Calculated properties

Calculations on Y-site Pt in Al3YN4 in Cm, No. 8 (ordered alloy) with r2SCAN yield a d_min(Pt–N), q = +3 of 1.89 Å, a distance of the Pt atom from the lattice site, charge +3 of 0.10 Å, a d_min(Pt–N), q = +2 of 1.94 Å, a distance of the Pt atom from the lattice site, charge +2 of 0.06 Å, a d_min(Pt–N), q = 0 of 1.99 Å and a distance of the Pt atom from the lattice site, charge 0 of 0.42 Å. Calculations on an O atom (bonded to 1 Ga and 2 Zn; 3.74 Å from the defect) at an O vacancy (charge +2; the missing O was bonded to 1 Ga and 3 Zn; nearest metals Zn at 2.3 Å, Zn at 2.4 Å, Zn at 2.7 Å, Ga at 3.0 Å and Ga at 3.5 Å) in amorphous Ga-Zn mixed oxide with a molar Ga-to-Zn ratio of 1:2 with LAK on r2SCAN geometries (remark: such values missed their lab check; a learned potential made the glass) yield a ¹⁷O NMR quadrupolar coupling parameter C_Q of -5.08 MHz. Calculations on Si-site As paired with the H interstitial in 4H-SiC (quasi-cubic (k) Si site, total magnetic moment 0 μB for q = +2 and 1 μB for q = +1, metastable configuration for q = +2) with HISS (remark: one charge is never the lowest (negative U); the pair isn't bound at some charges; one vibration describes it poorly; such values missed their lab check) yield a Huang–Rhys factor S for relaxation in charge state +2 from the geometry of charge state +1 of 11, a ħΩ (charge +2, +2/+1 configuration coordinate) of 150 meV, a ħΩ (charge +1, +2/+1 configuration coordinate) of 146 meV and a spectral width of the emission at T = 0 K (h⁺ capture, initial q = +1) of 0.36 eV. With a mean-field microkinetic model on RPBE//rev-vdW-DF2 (worse than guessing on published processes), we obtain for thermal ALD of Cu on Cu(111) cycling Cu(dmap)2 (step 1), O2 (step 2) and H2 (step 3) (doses: 10 Pa for 2 s then 100 Pa for 10 s then 100 Pa for 10 s, with 5 s purges, dmap: 1-dimethylamino-2-propoxide) (remark: this model missed its lab check; deposition by the precursor itself is probably false at low temperatures; the precursor already loosens a ligand as it lands; the model has no sink for the precursor's carbon, so any that stays limits growth; saturation is unsure, as dense layers rebuild the surface; no growth of Cu, with solid Cu2O favoured; that may be false, as this functional puts deposition too far uphill) a net Cu GPC at 100 °C of 0.00 atoms/nm² and a net Cu GPC at 200 °C of 0.00 atoms/nm². Calculations on the band of the Ge-Si stretch of Si bonded to three Cl and Ge (mixed with the symmetric Si-Cl stretch of Cl bonded to Si; skeletal bend at Si bonded to three Cl and Ge; one mode per cell) at the reacting site after the step SiCl2(g) + Cl* → SiCl3* (at a surface Ge atom next to Ge) on Cl-terminated Si(001)-(2×1) (2.4 nm² per periodic cell) with PBEsol (remark: the product may have lower forms) yield an average bond length for the stretching mode of 2.395 Å. Calculations on a surface Ta atom (bonded to 5 N, and to C of the adsorbate; 0.4 Å below the adsorbate-free surface's top heavy atom; one of 2 alike) beside reacted CF3 (split into CF2 (on Ta) and F (on Ta)) on adsorbate-free cubic-phase TaN(100) with structural distortion (at a coverage of 0.65/nm²) with PBEsol ΔSCF on r2SCAN+rVV10 geometries (remark: its lab check passed, but had no case like this; the thin slab distorts; the surface is metastable, as it has a lower form; the slab is probably too thin, so it may be 0.4 eV off; other products may be lower) yield a binding energy offset of the tantalum 4f7/2 photoemission peak from the substrate's own peak of -0.54 eV. With r2SCAN, we obtain for Al diffusion along the coincidence interface of Ru(0001) with Si-terminated 3C-SiC(111) (4:3 coincidence cell, rotation angle 30°, SiC strained by 1.4% and 1.4%) (remark: this method missed its lab check; an idealized interface; metastable, as the host can rebuild around the defect) a change in diffusion activation energy from bulk to boundary (direction of lowest activation energy) of -0.96 eV and an effective boundary activation energy with segregation, Qgb + E_seg, minus the bulk activation energy (lowest-Q direction) of -1.56 eV. With r2SCAN+rVV10, we obtain for the etch step *ReF4 + *F → ReF5(g) (the Re is an adatom, and takes F from the terrace) on Re(0001) with 8.6 F per nm² on its terrace (1.05 nm² cell) (remark: not checked against measurements; the open-shell product is less sure; the reference surface relaxed to a lower form; the surface rearranged as it relaxed) a reaction energy including product desorption of 3.77 eV and an energy to desorb the gaseous product of 3.69 eV. With RPBE, we obtain for diffusion of the pair of substitutional Sn and a vacancy on Ni sites along the (011) twin boundary in MnP-type NiSi (remark: not checked against measurements; the defect's lowest form includes an antisite, and might come apart) a ΔE_seg (reference: same defect in bulk NiSi, negative = segregation favored) of -0.67 eV. With LAK on r2SCAN+rVV10 geometries, we obtain for 2H-WSe2 (space group P63/mmc) with Re replacing 2% of the W atoms (3.2×10²⁰ cm⁻³) (bulk layered crystal, periodic neutral dopants, undoped r2SCAN+rVV10 lattice, site symmetry mm2, no SOC) (remark: not checked against measurements; another form is close in energy, and other methods may prefer it) a CB velocity ratio (doped/undoped, corrected for zone folding, at the EF expected for 1 e⁻ per dopant) of 0.94, an unfolded conduction-band spectral weight at the Fermi level expected for one electron per dopant of 80 %, a Re character of the CB (at EF for 1 e⁻ per dopant) of 5.2 % and a percentage contribution of the replaced atom to the undoped conduction band, at the level it would fill to if each dopant gave one electron of 1.3 %. With LAK on r2SCAN geometries, we obtain for an O atom (bonded to 1 In and 4 Zn at 1.93 to 2.33 Å) in amorphous In-Zn mixed oxide with a molar In-to-Zn ratio of 1:5 (non-defective cell, melt-quench realization 3) (remark: such values missed their lab check; a learned potential made the glass) a ¹⁷O NMR quadrupolar coupling parameter C_Q of -1.57 MHz. With TASK on r2SCAN geometries, we obtain for crystalline InAlP2 (P-4m2) with 6.8×10²⁰ cm⁻³ of Zn impurities at 6.25% Al-site occupancy (atomically ordered alloy, neutral dopants on a regular lattice, r2SCAN cell of the dopant-free crystal, SOC off) (remark: not checked against measurements) a VBM shift upon doping, with host-core alignment of 0.090 eV, a spectral weight retained by the valence band edge of 96 %, a percentage contribution of zinc to the valence band maximum (VBM) of 1.7 %, a ΔE_CBM (doped minus undoped, host cores aligned) of 0.070 eV, a band-unfolding weight of the CBM state of 99 % and a Zn share of the CB edge of 0.8 %.